{"compound": "ordered CrSb0.25P1.75", "space_group": "P1", "method": "HSE", "theoretical band-gap energy [eV]": 0.0}